Simulation summary

Q: What does r2SCAN+U give for vanadium(V) fluoride (VF₅) [C222₁]?
A: The magnetic moment is 0.00 μB per atom.

Task: estimate the DFT (PBE) result for KCu2TaSe4 [Ama2].
Answer: magnetic moment 0.00 μB per atom

Task: estimate the r2SCAN+U result for CaMg3Mn4O12 [Im-3].
Answer: magnetic moment 0.00 μB per atom

Q: What does r2SCAN meta-GGA give for YMnIn [P6₃/mmc]?
A: The magnetic moment is 0.00 μB per atom.

Task: estimate the r2SCAN meta-GGA result for Ir2Se2IBr [Pmc21].
Answer: magnetic moment 0.00 μB per atom

Q: What does r2SCAN meta-GGA give for KNaS [P-62m]?
A: The magnetic moment is 0.00 μB per atom.

Q: What does DFT (PBE) give for Tl₄SnTe₂Se [I4/mcm]?
A: The magnetic moment is 0.00 μB per atom.

Q: What does r2SCAN meta-GGA give for NdRh6PbB2 [Fm-3m] (remark: 4f moments left out)?
A: The magnetic moment is 0.00 μB per atom.